At the PBEsol, quasi-harmonic to first order level, the strontium titanium tantalum oxide Sr2TiTaO6 [I4/m, no. 87] shows a mean linear thermal expansion at 300 K by PBEsol of 10.1 10⁻⁶/K, a mean linear thermal expansion from 300 to 1000 K by PBEsol of 11.4 10⁻⁶/K and a mean Grüneisen parameter at 300 K by PBEsol of 1.94.
At the DFT-r2SCAN level, NaBaPb3 intermetallic [I4mm, no. 107] shows a density of 7.36 g/cm³, an energy above competing phases of 124 meV/atom, a cohesive energy of 2.69 eV/atom and a states at Fermi level of 0.39 per eV per atom.
According to r2SCAN+rVV10, Sr2ZnWO6 [Fm-3m] has an energy of formation of -2.8 eV/atom.
At the r2SCAN+rVV10 with independent particles and HSE06's gap level, W3P2Se6F6 [P321] shows an electronic permittivity by independent particles of 6.80, a spread of the onset of absorption between polarisations of 1.31 eV, a limiting solar efficiency of a film 500 nm thick of 21.1 % and an absorption coefficient at 589 nm of 7.72 per μm.
At the r2SCAN+rVV10 level, the sodium telluride Na2Te3 [Immm, no. 71] shows a net moment of 0.0 μB/atom.
According to vdW-DF3-opt2, Nb2CSe2 [P-3m1, no. 164] has an energy of formation of -0.8 eV/atom.
At the r2SCAN+rVV10 level, the silver selenide AgSe [R-3m, no. 166] shows an energy of formation of 0.0 eV/atom.
According to DFT-r2SCAN, the sodium aluminum tin sulfide NaAlSnS4 [I-4, no. 82] (no spin) has an energy of formation of -1.0 eV/atom.
At the an optimally tuned hybrid (PBE-based, with a spin-orbit correction) level, CuCs2SbCl6 [Fm-3m, no. 225] shows a calculated excess of the least direct gap over the band gap, by the optimally tuned hybrid of 1.00 eV.
At the DFT-r2SCAN level, the copper zinc sulfide Cu3ZnS8 [R-3, no. 148] shows a width of the clear window above the lowest plasmon of 0.00 eV, a width of the hyperbolic range of photon energy of 0.00 eV, a chroma C* of 21, a lightness L* of 48, a redness a* of -9 and a yellowness b* of -19.
At the r2SCAN+rVV10 level, the barium bismuth telluride BaBi4Te4 [P-3m1, no. 164] shows an energy of formation of -0.6 eV/atom.
At the vdW-DF3-opt2 level, IrTeI [C2/m, no. 12] shows a calculated band gap of 0.4 eV.